| crystal | space group | system | theory | result | lab value |
|---|---|---|---|---|---|
| Cu2CdSiS4 | Pc | - | HSE | calculated band gap 2.55 eV | Cu2CdSiS4 (orthorhombic, Pmn21): band gap = 2.45 eV |
| Sr$_7$GdAg$_8$SiO$_4$(AsO$_4$)$_7$ | Cm | - | r²SCAN | formation enthalpy -1.92 eV atom⁻¹ | - |
| La$_2$MgSi$_2$ | Immm | - | r²SCAN | average formation energy E$_f$ for a vacancy set 1.85 eV | - |
| Ti3Fe4Si | Im-3m | - | r²SCAN | calculated band gap 0.00 eV | - |
| Te3SO12 | P-1 | scheme: MBD, parts: layers | HSE06+MBD (on r2SCAN+D4's structures) | E$_{exf}$ (HSE06+MBD) 10.7 meV/Å^2 | - |
| Rb$_2$TlAs$_2$Cl$_9$ | P-3m1 | Cl-site S (S$_{Cl}$) | the study of a defect (r2SCAN+rVV10, against HSE06's band edges, with one trapped carrier's self-interaction removed) | ΔE$_f$ of the defect at midgap under optimal growth conditions for its formation 0.16 eV; E$_{peak}$ of the acceptor emission 1.69 eV | - |
| Ti$_2$TaO$_2$N | Amm2 | - | GGA-PBEsol | modulus of rigidity (G) 159 GPa; elastic modulus 395 GPa | - |
| HgGaO2 | C2/m | - | HSE | calculated band gap 0.17 eV | - |
| Ruddlesden-Popper Ba$_2$ZrO$_4$(001) | - | - | r²SCAN | ionization energy 3.90 eV | - |
| In$_7$Cl$_9$(100) | Pa-3 | - | r2SCAN+rVV10 | surface energy 0.18 J/m2 | - |
| double perovskite tricalcium tungstate | - | - | r²SCAN | electronic part of the relative permittivity at the r²SCAN level 4.05 | - |
| Na3Ba2Th3F18 | Im-3m | neutral Th vacancy, Th-rich | r²SCAN | defect formation enthalpy ΔH$_f$ 2.98 eV | - |